[SCAN] HSnPO3, sheet, +2.25% uniaxial strain in its plane, at right angles to a shortest lattice vector: hole mass (harmonic mean over directions) = 1.945 m_e
[rev-vdW-DF2] SnSi2 [Imm2], +1.12% shear strain between [010] and [001]: hole mass (harmonic mean over directions) = 0.128 m_e, energy relative to the unstrained cell = 0.532 meV/atom, shear stress = 0.603 GPa